DFT results

HfSe2, two-dimensional (2D) nanosheet by r2SCAN => VBM depth below vacuum 5.94 eV
KTmCoF6 (P321, #150) by PBE+U => volume 16.6 Å3/atom